Calculated properties

| Compound | Symmetry | System | Method | Remark | Result |
|---|---|---|---|---|---|
| Li₂FeNiO₄ | No. 119 | neutral iron on the lithium site (FeLi) (site 1 of 2), 32-atom cell | LDA | doubtful | total magnetization of the cell 13.01 μ_B |
| Ga₃B₄As₇ | No. 8 | neutral arsenic vacancy (VAs) (site 5 of 7), 42-atom cell | LDA | doubtful | total magnetization of the cell 0.001 μ_B; highest spin magnetic moment among all atomic sites 0.000 μ_B |
| rock salt BaS | No. 225 | bromine dopant on a sulfur site (BrS), 1 in 16 | TPSS | doubtful | total magnetization of the cell 0.256 μ_B; highest spin magnetic moment among all atomic sites 0.004 μ_B |
| Si3Ge2Sn | P3m1 | P substituting for Ge (next to 4 Si), under +1% of biaxial strain in the (0001) plane (on the ordered crystal's own axes), 1 in 8 | LDA | doubtful | total magnetization of the cell 0.135 μ_B; highest spin magnetic moment among all atomic sites 0.024 μ_B |
| ZrO₂ | No. 68 | neutral zirconium vacancy (VZr), under +2% of biaxial strain in the (110) plane, 24-atom cell | r2SCAN | - | total magnetization of the cell 4 μ_B; highest spin magnetic moment among all atomic sites 0.598 μ_B |
| SnZrS2Se2 | P3m1 | V substituting for Sn, 1 in 4 | rev-vdW-DF2 | doubtful: the moment doesn't fit the electron count, so bands are partly filled on this k-mesh | total magnetization of the cell 0.831 μ_B; highest spin magnetic moment among all atomic sites 0.760 μ_B |
| ScInAl₂O₆ | No. 146 | neutral indium vacancy (VIn), 40-atom cell | PBE | - | total magnetization of the cell 2.998 μ_B; highest spin magnetic moment among all atomic sites 0.439 μ_B |
| AlCo | No. 187 | ruthenium dopant on a cobalt site (RuCo), 1 in 18 | PBEsol | doubtful | total magnetization of the cell 8.79 μ_B |
| Sc2InAl3N6 | P31m | Ge substituting for N (next to 3 Al and 1 In), 1 in 18 | PBEsol | - | total magnetization of the cell 0.999 μ_B; highest spin magnetic moment among all atomic sites 0.269 μ_B |
| KLaTi2O6 | Cm | neutral Ti vacancy (site 2 of 2), 30-atom cell | PBE | - | total magnetization of the cell 4.001 μ_B; highest spin magnetic moment among all atomic sites 0.693 μ_B |
| PbCl2-type SnCl₂ | - | oxygen dopant on a chlorine site (OCl) (3-fold site), 1 in 16 | rev-vdW-DF2 | - | total magnetization of the cell 1 μ_B; highest spin magnetic moment among all atomic sites 0.273 μ_B |
| Pb2HfTiO6 | P4mm | neutral Ti vacancy, 40-atom cell | PBEsol | - | total magnetization of the cell 2 μ_B |
| Rb₃TaO₈ | No. 121 | neutral rubidium vacancy (VRb) (8-fold site), 24-atom cell | r2SCAN | - | total magnetization of the cell 0.998 μ_B; highest spin magnetic moment among all atomic sites 0.104 μ_B |
| ZnAl₂O₄ spinel | No. 227 | gallium dopant on a zinc site (GaZn), 25% Ga | PBEsol+D3 | doubtful | total magnetization of the cell 0.205 μ_B; highest spin magnetic moment among all atomic sites 0.054 μ_B |
| Ga2SeS | P3m1 | Br substituting for S (site 4 of 4), 1 in 12 | PBE+D3(BJ) | doubtful: the moment doesn't fit the electron count, so bands are partly filled on this k-mesh | total magnetization of the cell 0.500 μ_B; highest spin magnetic moment among all atomic sites 0.030 μ_B |
| GeHf₅N₈ | No. 6 | neutral nitrogen vacancy (VN) (site 8 of 8), 28-atom cell | AM05 | doubtful | total magnetization of the cell 0.284 μ_B; highest spin magnetic moment among all atomic sites 0.061 μ_B |
| ordered Cd₀.₅Zn₀.₅O | No. 156 | manganese dopant on a zinc site (MnZn) (site 2 of 3), 1 in 9 | LDA+U | doubtful: the moment doesn't fit the electron count, so bands are partly filled on this k-mesh | total magnetization of the cell 4.875 μ_B; highest spin magnetic moment among all atomic sites 4.457 μ_B |
| MgTe | P6422 | neutral Mg vacancy, 24-atom cell | PBE | doubtful | total magnetization of the cell 0.003 μ_B |
| ordered BaZr₀.₅Ti₀.₅O₃ | No. 38 | neutral oxygen vacancy (VO) (next to 1 Ti), 30-atom cell | PBEsol | doubtful: the moment doesn't fit the electron count, so bands are partly filled on this k-mesh | total magnetization of the cell 0.805 μ_B; highest spin magnetic moment among all atomic sites 0.108 μ_B |
| Mn5O8 | C2/m | W substituting for Mn (site 1 of 3), 1 in 10 | PBE | - | total magnetization of the cell 9 μ_B; highest spin magnetic moment among all atomic sites 3.649 μ_B |
| NaSnP | Cmc21 | Si substituting for P, under +1% of biaxial strain in the (10-10) plane (on the ordered crystal's own axes), 1 in 8 | PBEsol | doubtful | total magnetization of the cell 0.005 μ_B; highest spin magnetic moment among all atomic sites 0.000 μ_B |
| hexagonal perovskite CsMgCl₃ | - | neutral magnesium vacancy (VMg), 30-atom cell | PBE | - | total magnetization of the cell 1.926 μ_B; highest spin magnetic moment among all atomic sites 0.183 μ_B |
| ordered WSe₁.₇₅Te₀.₂₅ | No. 156 | neutral tungsten vacancy (VW) (site 2 of 4), 36-atom cell | PBE+D3(BJ) | doubtful | total magnetization of the cell 0.232 μ_B; highest spin magnetic moment among all atomic sites 0.055 μ_B |
| Al₃PAs₂ | No. 156 | germanium dopant on a phosphorus site (GeP), 1 in 4 | r2SCAN+rVV10 | doubtful | total magnetization of the cell 0.445 μ_B; highest spin magnetic moment among all atomic sites 0.057 μ_B |
| TiSiC₂ | No. 156 | tantalum dopant on a titanium site (TaTi) (site 1 of 2), 1 in 8 | PBE0 | doubtful | total magnetization of the cell 0.500 μ_B; highest spin magnetic moment among all atomic sites 0.059 μ_B |
| PbF₂ | No. 166 | oxygen dopant on a fluorine site (OF), under -3% of biaxial strain in the (111) plane, 1 in 16 | LDA | - | total magnetization of the cell 1 μ_B; highest spin magnetic moment among all atomic sites 0.438 μ_B |
| ordered Ge₁.₅Si₁.₅N₄ | No. 174 | carbon dopant on a nitrogen site (CN) (next to 3 Si), 1 in 16 | r2SCAN | - | total magnetization of the cell 0.999 μ_B; highest spin magnetic moment among all atomic sites 0.395 μ_B |
| YScAlN₃ | No. 156 | neutral nitrogen vacancy (VN) (next to 3 Sc and 3 Y), 24-atom cell | revPBE | doubtful | total magnetization of the cell 0.003 μ_B; highest spin magnetic moment among all atomic sites 0.000 μ_B |
| Rh2O3(II)-type Al₂O₃ | - | neutral aluminum vacancy (VAl), 40-atom cell | PBE+D3 | - | total magnetization of the cell 3.001 μ_B; highest spin magnetic moment among all atomic sites 0.389 μ_B |
| LiSrTiH₆ | No. 216 | neutral strontium vacancy (VSr), 36-atom cell | PBE | - | total magnetization of the cell 1.999 μ_B; highest spin magnetic moment among all atomic sites 0.440 μ_B |
| MgO₂ | No. 205 | neutral magnesium vacancy (VMg), 24-atom cell | PBEsol | - | total magnetization of the cell 2 μ_B; highest spin magnetic moment among all atomic sites 0.172 μ_B |
| Nb₄Co₄Sn₃Pb | No. 215 | bismuth dopant on a tin site (BiSn), 1 in 6 | PBE | doubtful | total magnetization of the cell 0.315 μ_B; highest spin magnetic moment among all atomic sites 0.037 μ_B |